Formula & Symmetry & Case & Functional & Remark & Result & experimental value \\
\hline
Al2C & R-3m, rhombohedral & - & r²SCAN+D4 & - & volume 13.1 Å³/atom & - \\
CuFe2Se3 & Pnma, orthorhombic & - & r²SCAN with the gap of HSE06, with independent particles & - & film's extinction coefficient k at 193 nm 1.15; film's refractive index n at 193 nm 2.10 & - \\
GaSbO4 & I41md & - & r2SCAN meta-GGA & - & density 6.58 g/cm³; energy above competing phases -102 meV/atom; cohesive energy 4.59 eV/atom & GaSbO4 (tetragonal, P42/mnm): density 6.54 g/cm³ (powder, experimental density) \\
Hg2ZnIn6P7S2 & Imm2, orthorhombic & - & r²SCAN+rVV10 & - & density 5.36 g/cm³; energy above competing phases 91 meV/atom; cohesive energy 3.08 eV/atom; states at Fermi level 0.34 per eV per atom & - \\
copper monoxide & Pbcm, orthorhombic & - & r²SCAN+U with independent particles and r²SCAN+U's gap, where absorption reaches 1 per μm & by direct transitions alone, 0.23 eV above the indirect gap & photon energy at which absorption reaches 1 per μm 1.81 eV & - \\
WZ gallium monoarsenide & - & - & HSE06 hybrid DFT & - & theoretical band gap 1.44 eV & GaAs (phase not stated): band gap 1.42 eV (crystalline material) \\
GeSi4Se6 & F-43m, cubic & - & r2SCAN meta-GGA & - & density 3.61 g/cm³; energy above competing phases 46 meV/atom; cohesive energy 3.81 eV/atom & - \\
Nb2CoB2 & Immm, orthorhombic & - & r2SCAN meta-GGA & - & net magnetic moment 0.00 μB/atom & - \\
NdB2C & P4_2/mbc, tetragonal & - & r2SCAN meta-GGA & - & phonon-limited resistivity at 300 K 60.2 μΩ cm & - \\
Na2Ni3O7 & P-1 & temperature: 600, bands: hse06, carriers: holes, doping: 19 & strained cells' stresses (r²SCAN+U+rVV10) & - & longitudinal modulus, as AMSET was given it 157 GPa & - \\
Ba6V4SeS15 & R3c, rhombohedral & temperature: 300 & r2SCAN meta-GGA & - & lattice thermal conductivity in its best direction at 300 K by the Boltzmann equation in r2SCAN 0.30 W/(m K); mean lattice thermal conductivity with one isotope of each element at 300 K by the Boltzmann equation in r2SCAN 0.29 W/(m K); share of the heat-carrying phonons' scattering that is by four-phonon collisions at 300 K by the Boltzmann equation in r2SCAN 19.0 %; free path beyond which half of the heat is carried at 300 K by the Boltzmann equation in r2SCAN 1.2 nm; lattice thermal conductivity along a at 300 K by the Boltzmann equation in r2SCAN 0.29 W/(m K); lattice thermal conductivity along b at 300 K by the Boltzmann equation in r2SCAN 0.29 W/(m K) & - \\
TmTa5B12 & P6/mmm, hexagonal & - & r2SCAN meta-GGA & - & formation energy -0.74 eV/atom & - \\
Ra2CuO3 & Immm, orthorhombic & - & r²SCAN+U & - & formation energy -2.08 eV/atom & - \\
La4Mg2N4S & P-3m1, trigonal & - & r²SCAN+rVV10 & - & net magnetic moment 0.00 μB/atom & - \\
LaZn2NbN4 & I-42m & - & r2SCAN meta-GGA & - & theoretical Kane energy of the transition across the least direct gap 0.34 eV & - \\
arsenopyrite-type rhodium diphosphide & - & - & r2SCAN meta-GGA & - & density 6.04 g/cm³; energy above competing phases -38 meV/atom; cohesive energy 4.81 eV/atom & density 6.12 g/cm³ (arsenopyrite, 298 K) \\